Simulation summary

We ran HSE06 at r²SCAN's lattice on the N_As-Ga_As complex in ZB GaAs (charge state -2, Cs symmetry) and found that its N–Ga separation averaged over 3 neighbours of the defect's nitrogen atom (64-site supercell, single-k-point sampling) is 2.055 Å.